[r2SCAN+U] MgMo2O4 (space group Fd-3m), (103) surface (remark: may be polar): specific surface energy = 1.79 J m⁻²